{"compound": "HfO2", "space_group": "Pca21", "system": "Sc–Mg defect pair (Sc_Hf–Mg_Hf), charge 0, spin 1/2, about C1 symmetry, nucleus: Hf with 7 O at 2.03 to 2.26 Å, 4.61 Å from the atom with the most spin", "method": "DD-PBE0 on HSE06 geometries", "remark": "a lower, rearranged state exists; the electron may be partly the host's own", "net spin on the atom (in its Voronoi cell) [electrons]": 0.002}
{"compound": "4H-SiC", "space_group": "P63mc", "system": "vanadium (V, which isn't a vacancy) on Si's site next to interstitial F, 4H polytype, charge -1, spin 1/2, on the hexagonal site of Si, about Cs symmetry, nucleus: Si with 4 C at 1.85 to 1.90 Å, 3.1 Å from the atom with the most spin, mean of 2 alike", "method": "PBEsol on HSE06 geometries", "remark": "a mean over unlike nuclei or directions", "net spin on the atom (in its Voronoi cell) [electrons]": 0.011}
{"compound": "baddeleyite (ZrO2)", "system": "Ta–Mg defect pair (Ta_Zr–Mg_Zr), charge 0, spin 1/2, about C1 symmetry, nucleus: Ta with 7 O at 1.87 to 2.29 Å, part of the defect, 4.26 Å from the atom with the most spin", "method": "DFT-HSE06", "remark": "this charge is never the stable one", "net spin on the atom (in its Voronoi cell) [electrons]": 0.000}